{"compound": "am-InGaZnO4 with a surface OH concentration of 6.9 per nm²", "system": "Zn atom (in C2H5Zn; bonded to C, and to 2 O of the surface) of the adsorbed product of the step O-H* + ZnEt2 → O-ZnEt* + C2H6, adsorption density 0.86 nm⁻²", "method": "PBEsol ΔSCF on r2SCAN+rVV10 geometries", "remark": "not checked against measurements; one small patch, and a learned potential made the glass; the surface is metastable, as it has a lower form; the product may have lower forms", "core-level Zn 2p3/2 binding-energy shift (relative to Zn bonded to 2 C in gaseous ZnEt2) [eV]": -1.59}